DFT results

Q: What does DFT-r2SCAN give for Sc2CdCs4Cl12 (#166) (shear strain of +1.12% between the [11-20] and [1-100] directions) (remark: doubtful)?
A: The m_h* (harmonic average over directions) is 1.862 mₑ.

Q: What does DFT-PBEsol give for Bi2NiSc (#129) (2 GPa)?
A: The DOS near E_F (about ±0.2 eV) is 0.623 states/eV per atom.

Q: What does rVV10 give for As5P3 (#1) (P1 site ordering, fraction of unlike pairs = 75%)?
A: The ΔH_f is 0.05 eV per atom.

Q: What does PET-OMat-S (machine-learned potential) give for Pt4Cr3 (#139)?
A: The lowest zone-center optical phonon frequency (negative if imaginary) is -52.22 cm-1.